Simulation summary

dissociative electron attachment to gas-phase GaCl₂(NiPr₂) yielding Cl⁻ and GaCl(NiPr₂) by ωB97M-V//ωB97X-D3(BJ) (remark: not checked against measurements) -> thermochemical threshold energy at 0 K 0.78 eV
H2O adsorbed on Si-terminated NiSi2(111) precovered with 15.6 Si per nm², 1.15 nm² cell by r²SCAN+rVV10//rev-vdW-DF2 (remark: the same calculation in rev-vdW-DF2 missed its lab check on clean surfaces; it binds differently on the clean surface) -> change in adsorption energy from the clean surface (positive if weaker) 0.15 eV
(101)-oriented alpha-cristobalite SiO₂ with a silanol number of 4.9 OH/nm2 (all single silanols), reaction O-H* + BCl3 + NH3 → O-BCl2* + NH3·HCl (first ligand exchange), periodic cell with a 1.63 nm² cross section by rev-vdW-DF2//r²SCAN+rVV10 (remark: r2SCAN+rVV10 missed its lab check on barriers; a higher saddle may lie on the way; the saddle covers only a later part of the step) -> activation barrier (from the start of the path) 0.20 eV, transition-state energy (relative to the separated reactants) -2.19 eV
Si0.5Ge0.5(100), with OH on each dimer's Si and H on its Ge, on alternate sides of the row, Cl atom (in Cl5Si2; bonded to Si; one of 5 alike) of the adsorbed product of the step O-H* + Si2Cl6 → O-Si(SiCl3)Cl2* + HCl (SiCl3 = trichlorosilyl), coverage 0.82 per nm² by PBEsol ΔSCF on r²SCAN+rVV10 geometries (remark: its lab check passed, but had no case like this; one random arrangement of the alloy; the product may have lower forms) -> core-level Cl 2p3/2 binding energy (from the vacuum level of the adsorbate-free surface, calibrated to one measured line) 204.80 eV
amorphous In-Ga-Zn-O (In:Ga:Zn = 3:1:1), O atom (bonded to 1 In, 1 Ga and 1 Zn; 3.91 Å from the defect) at interstitial H (charge -1; as a hydroxyl; nearest metals Ga at 2.4 Å, Zn at 2.5 Å, In at 2.6 Å, In at 2.8 Å and In at 2.9 Å) by DFT-r2SCAN (remark: not checked against measurements; a learned potential made the glass; it may ionize in a larger cell; metals trap two of the electrons, and in HSE06 such forms are almost never as stable as charge +1; includes a lasting rearrangement of the glass; without the cell's charged background, about 0.2 eV higher per unit of positive charge; with the core hole its sign may differ) -> initial-state O 1s binding-energy shift (relative to its element's mean in the defect-free film) -0.88 eV, initial-state O 1s binding-energy shift (relative to the same atom without the defect) 0.10 eV
zinc-blende GaAs (#216), point defect Cᵢ, neutral defect with 2 unpaired electrons by DFT-PBEsol (remark: its small supercell probably lowers the symmetry; from a small supercell, whose images affect the defect strongly) -> on-site force constant of C (softest direction) 2.1 eV/Å², on-site force constant of C (intermediate direction) 19.2 eV/Å², on-site force constant of C (stiffest direction) 24.1 eV/Å²
Ru (#194), manganese atoms randomly occupying ruthenium lattice sites, 12.0 for every 100 sites of the host lattice, starting from ferromagnetic order, stationary atoms, mean over transport directions, conductivities of both spins summed by r²SCAN + Kubo-Greenwood on PBEsol geometries (remark: spin mixing could raise it; functionals differ widely on it; some moments ended antiparallel, which may not be the lowest order; this functional tends to overestimate metals' moments) -> residual resistivity 26.5 μΩ cm, residual resistivity per defect concentration 2.2 μΩ cm per % of sites
O interstitial near the amorphous Al₂O₃/amorphous In₃GaZn₂O₈ interface, 0.3 Å into the amorphous Al2O3 from interface 1, bonded to 3 Al at charge 0, bonded to 3 Al + 1 In at charge -2, Fermi level at the VBM of amorphous In3GaZn2O8, against O2 molecules by DFT-HSE06 (remark: one site in one model; the defect moves or rebonds away from this site; its depth differs with its charge; not checked against measurements) -> formation energy (charge -1) 3.48 eV